First-principles data

crystal & symmetry & case & functional & remark & vacancy trapping energy of interstitial nitrogen neglecting zero-point energy (positive when trapping is favorable) [eV] & vacancy trap binding energy for the nitrogen interstitial (attraction positive, r2SCAN ZPVE included) [eV] \\
\hline
V$_2$AlC (vanadium aluminum carbide) & P6$_3$/mmc & one N atom captured by the C monovacancy, N coordinated by 6 V & r²SCAN+rVV10 on rescaled r²SCAN geometries & not checked against measurements & 3.17 & 3.17 \\
HfB$_2$ (hafnium boride) & P6/mmm & one N atom captured by the Hf monovacancy, N coordinated by 2 B & RPBE on rescaled r²SCAN geometries & not checked against measurements & 1.08 & 1.10 \\